Computed values

PET-MAD-S 1.6 (machine-learned potential) gives a neutral tantalum antisite on the hafnium site (Ta_Hf) (site 1 of 2) in Hf2Ta3Mo3C8 (space group No. 1) (32-atom simulation cell, with respect to the elemental phases) a defect formation energy of 0.78 eV.